Q: What does r2SCAN+rVV10 give for NiPdSb6 in C2/m?
A: The orbital-resolved DOS at EF for Ni 3d (eV⁻¹ per Ni atom) is 0.78, the orbital-resolved DOS at EF for Pd 4d (eV⁻¹ per Pd atom) is 0.40, the orbital-resolved DOS at EF for Sb 5s (eV⁻¹ per Sb atom) is 0.11 and the orbital-resolved DOS at EF for Sb 5p (eV⁻¹ per Sb atom) is 0.44.

Task: estimate the DFT (r2SCAN) result for MnPt3Al in C2/c, #15.
Answer: Mn 3d electron count per atom (filled states) 5.5, occupied Mn 3d band center relative to the Fermi level -3.18 eV, Pt 5d electron count per atom (filled states) 9.1, occupied Pt 5d band center relative to the Fermi level -3.58 eV, Al 3p electron count per atom (filled states) 2.3 and occupied Al 3p band center relative to the Fermi level -4.60 eV

Q: What does DFT (r2SCAN) give for Hf3CoNi2Al3 in P-62m, #189?
A: The Fermi-level density of states g(EF) in the presence of SOC is 0.56 per eV per atom and the cohesive energy including spin-orbit coupling is 5.34 eV per atom.

Task: estimate the DFT (r2SCAN) result for Ag3GeSe2S2 in C2, #5.
Answer: occupied Se 4p band center relative to the Fermi level -2.70 eV, S 3p electron count per atom (filled states) 4.7 and occupied S 3p band center relative to the Fermi level -3.16 eV

Q: What does DFT (r2SCAN) give for Au6InSn in I4/mmm?
A: The ε1 at 633 nm is -17 and the imaginary part of the relative permittivity at 633 nm is 16.

Q: What does DFT (r2SCAN) give for Sr4(CN2)N2 in Pnma, #62?
A: The bulk modulus B is 46.7 GPa.

Q: What does DFT (r2SCAN) give for MgMn2AuN in P4/mmm?
A: The ε1 at 633 nm is -0.27 and the imaginary part of the relative permittivity at 633 nm is 12.

Q: What does DFT (r2SCAN) give for Ba2PtZn6 in P-3m1, #164?
A: The V/N is 22.7 Å³/atom.